Computed values

- Cd$_{5}$Hg$_{3}$Se$_{6}$Te$_{2}$ in R3m, rhombohedral: r2SCAN E$_{f}$ -0.51 eV per atom
- 1T-Sc2CCl2 in P-3m1: HSE06+D3(BJ) (remark: doubtful: it includes the strain energy of another functional's geometry) E$_{f}$ -1.84 eV per atom
- Al$_{8}$N$_{4}$AsP$_{3}$ in Cm, monoclinic: optB88-vdW (remark: doubtful: it includes the strain energy of another functional's geometry) E$_{f}$ -0.96 eV per atom
- InB3P4 in P3m1: RPA@r2SCAN E$_{f}$ -0.18 eV per atom
- Au$_{2}$Cu in Cmcm, orthorhombic: optB88-vdW (remark: doubtful: it includes the strain energy of another functional's geometry) E$_{f}$ -0.01 eV per atom
- GaAlNSb in P3m1: HSE06 (remark: doubtful: it includes the strain energy of another functional's geometry) E$_{f}$ 0.06 eV per atom
- Zr$_{5}$Cr in Cmmm, orthorhombic: r2SCAN E$_{f}$ 0.11 eV per atom
- La$_{2}$CrRu$_{3}$P$_{4}$ in P$\bar{4}$m2, tetragonal: PBEsol E$_{f}$ -0.91 eV per atom
- Ti3Mg5 in Pmmm: PBEsol E$_{f}$ 0.19 eV per atom
- BeMn$_{4}$Se$_{3}$Te$_{2}$ in Imm2, orthorhombic: SevenNet-l3i5 (machine-learned potential) (remark: not the ground state) E$_{f}$ -0.32 eV per atom
- Sc$_{6}$Cu$_{2}$ZnAg$_{3}$ in I4mm, tetragonal: HSE06 E$_{f}$ -0.30 eV per atom
- Mn2FeGaN in P4/mmm: TPSS (remark: doubtful: it includes the strain energy of another functional's geometry) E$_{f}$ -0.18 eV per atom
- MgAgAlSe$_{3}$ in Cc, monoclinic: PBEsol (remark: doubtful: it relaxed to a cell whose proportions differ from the given one's by over 8%) E$_{f}$ -0.77 eV per atom
- Hf2RuPdP2 in I-42d: PBEsol E$_{f}$ -0.82 eV per atom
- AgNaIn$_{2}$Se$_{4}$ in I$\bar{4}$2m, tetragonal: LDA (remark: doubtful: it includes the strain energy of another functional's geometry) E$_{f}$ -0.52 eV per atom
- PbZnSSe in R-3m: PBEsol E$_{f}$ -0.45 eV per atom
- CuAuAgIn in Pmm2: r2SCAN (remark: doubtful: it includes the strain energy of another functional's geometry) E$_{f}$ -0.04 eV per atom
- Al$_{5}$Sb$_{3}$Se$_{3}$ in Pmm2, orthorhombic: PBEsol E$_{f}$ -0.38 eV per atom
- Na2MgHgF6 in R3, R3 order with 77% unlike pairs: HSE06 E$_{f}$ -2.69 eV per atom
- Y2S2Se in Immm: PBEsol E$_{f}$ -2.06 eV per atom
- LaInZnTeSe2 in Pm: PBEsol E$_{f}$ -0.95 eV per atom
- NaCdF$_{3}$ in R3c, rhombohedral: PET-MAD-S 1.6 (machine-learned potential) E$_{f}$ -2.68 eV per atom
- lutetium niobate (LuNbO$_{4}$) in I4$_{1}$/amd, tetragonal: HSE06 (remark: doubtful: it includes the strain energy of another functional's geometry) E$_{f}$ -3.21 eV per atom
- Cd$_{2}$CrAl$_{3}$O$_{8}$ in R$\bar{3}$m, rhombohedral: r2SCAN E$_{f}$ -2.59 eV per atom
- Pb$_{2}$Hg$_{5}$SeTe$_{6}$ in R3m, rhombohedral: PBEsol E$_{f}$ -0.15 eV per atom
- GeSbS in C2/m: r2SCAN+rVV10 E$_{f}$ -0.17 eV per atom
- Ti$_{4}$O$_{4}$TeS$_{3}$ in I4mm, tetragonal: rev-vdW-DF2 E$_{f}$ -2.11 eV per atom
- CaTiPt$_{6}$ in P4/mmm, tetragonal: LDA (remark: doubtful: it includes the strain energy of another functional's geometry) E$_{f}$ -0.78 eV per atom
- Hf$_{2}$Rh$_{2}$GaAl in P$\bar{6}$m2, hexagonal: r2SCAN E$_{f}$ -0.80 eV per atom
- Li2PbGeSe4 in I-42m: AM05 E$_{f}$ -0.71 eV per atom
- In$_{6}$CN$_{2}$ in C2/m, monoclinic: BLYP (remark: doubtful: it includes the strain energy of another functional's geometry) E$_{f}$ 0.57 eV per atom
- In$_{3}$SnBi in P2$_{1}$/m, monoclinic: r2SCAN E$_{f}$ 0.06 eV per atom